AlAsGa₂N₂ (Imm2) was studied in PET-OMat-S (machine-learned potential) (remark: without LO-TO splitting), where its ω_max(Γ) equals 630 1/cm. Within PBEsol, BeCdHg₃S₅ (R3m) is found to have an elastic tensor component C44 of 16.69 GPa, a Poisson's ratio from the Hill-averaged bulk and shear moduli of 0.385, an isotropic aggregate V_P of 3.613 km s⁻¹, a transverse sound velocity v_t of the polycrystalline aggregate of 1.563 km s⁻¹ and a Debye temperature derived from elastic moduli of 185.2 K. AgAl₃Ti₂ (Cmmm) was studied in PET-OMat-S (machine-learned potential), where its polycrystalline shear modulus in the Voigt-Reuss-Hill approximation equals 57.26 GPa, its Hill Young's modulus E_H equals 145.1 GPa, its Poisson's ratio from the Hill-averaged bulk and shear moduli equals 0.267, its isotropic aggregate V_P equals 6.107 km s⁻¹, its transverse sound velocity v_t of the polycrystalline aggregate equals 3.444 km s⁻¹ and its Debye temperature derived from elastic moduli equals 449.7 K. Within r²SCAN, AgZn₄ (C2/m) is found to have a calculated E_gap of 0.0 eV. A15 SnV₃ (biaxial ε_∥ = +1%, (001) plane) was studied in PBEsol, where its lowest optical phonon frequency at Γ (imaginary shown as negative) equals 87.73 1/cm. Within r²SCAN, As₃Cd₂PPbSi (P1) (remark: doubtful: the gap is so narrow that the bands may be inverted) is found to have an electron effective mass of 0.03 mₑ. Cs₆OS₂ (P3̄m1) was studied in PBEsol, where its elastic tensor component C44 equals 4.61 GPa, its maximum phonon frequency at Γ (simulation cell) equals 241.9 1/cm, its Poisson's ratio from the Hill-averaged bulk and shear moduli equals 0.338, its isotropic aggregate V_P equals 2.447 km s⁻¹, its transverse sound velocity v_t of the polycrystalline aggregate equals 1.211 km s⁻¹ and its Debye temperature derived from elastic moduli equals 123.9 K. Within PBEsol, AlInZn₃ (P6₃mc) (remark: doubtful: the k-mesh, or the interpolation on it, may be too coarse) is found to have an electronic density of states near the Fermi level (within about 0.2 eV) of 0.364 states/eV per atom.